First-principles data

r2SCAN+rVV10 run on C11H11CdN3O8 (space group P-1) finished: average volume per atom = 9.7 Å3/atom
r2SCAN+rVV10 run on C9H16O3 (space group P21, monoclinic) finished: average volume per atom = 8.0 Å3/atom
r²SCAN run on Sc6C2O2N (space group C2/m, monoclinic) finished: average volume per atom = 13.0 Å3/atom
r²SCAN run on CsCrTe2O8 (space group P-3, trigonal) finished: average volume per atom = 18.0 Å3/atom